First-principles data

r2SCAN run on ordered ScTe0.5S0.5 in R3m finished: formation enthalpy = -1.7 eV per atom
optB86b-vdW run on HfPt2S3Se3 in P3m1 finished: formation enthalpy = -0.7 eV per atom
LDA run on Na2PtI2Br4 in P-1 finished: formation enthalpy = -1.1 eV per atom
r2SCAN run on Sc-Zn-Al compound Sc2ZnAl3 in R-3m finished: formation enthalpy = -0.5 eV per atom
PBEsol run on NiPdGaAl in F-43m finished: formation enthalpy = -0.6 eV per atom
SCAN run on ordered In0.8Al0.2N in Imm2 (remark: doubtful: it includes the strain energy of another functional's geometry) finished: formation enthalpy = -0.3 eV per atom
OFR2 run on ordered SrZn2Al0.5In0.5Si in C2 finished: formation enthalpy = -0.3 eV per atom
MACE-MPA-0 (machine-learned potential) run on Ti-Sn compound Ti2Sn in P63/mmc finished: formation enthalpy = -0.3 eV per atom
PBEsol run on K2BiRuO6 in Fm-3m finished: formation enthalpy = -1.2 eV per atom
PBEsol run on Ba4SrN2S2 in C2/m finished: formation enthalpy = -1.2 eV per atom
PBEsol run on Y2Pt2Ag in Immm finished: formation enthalpy = -0.9 eV per atom
LAK run on Y2Ir2Cd in Immm (remark: doubtful: it includes the strain energy of another functional's geometry) finished: formation enthalpy = -0.8 eV per atom